DFT results

## CaMgAgGa (110) surface (space group F-43m), 4.9 Å thick
r2SCAN results
E_vac − E_F: 3.07 eV

## ZrNb2CN2 (10-10) surface (space group P-3m1), 5.5 Å thick
r2SCAN results
surface energy per unit area: 2.44 J m⁻²

## Sc2Zr3Zn2 (11-20) surface (space group R3m), 11.9 Å thick
BEEF-vdW results
theoretical band gap: 0.00 eV

## Ta2W3C5 (space group Amm2), neutral vacant C site (site 3 of 3), periodic cell with 30 atoms
BLYP results
density of states within about 0.4 eV of the Fermi energy: 0.435 states/eV per atom

## Y6Al2N (space group Fm-3m)
SCAN+rVV10 results
remark: doubtful: it includes the strain energy of another functional's geometry
ΔE_f: -0.66 eV per atom

## TiCo2Al3 (space group P4/mmm), (110) surface, 4.0 Å film
PBEsol results
remark: doubtful
surface energy per unit area: 2.21 J m⁻²

## Sn2GeSi9 (space group Pmm2), P substituting for Si (site 4 of 9), 1 in 36
r2SCAN results
remark: doubtful
substitutional energy: 0.20 eV

## SiSbTe3 (space group R-3), two-dimensional structure, N = 4 layers
optPBE-vdW results
cleavage energy: 0.31 J m⁻²